Computed values

Within PBE, PbTiO3 (Pm-3m) (at 20 GPa) is found to have a lowest optical-branch frequency at the BZ center (negative for an imaginary mode) of -75.83 cm-1.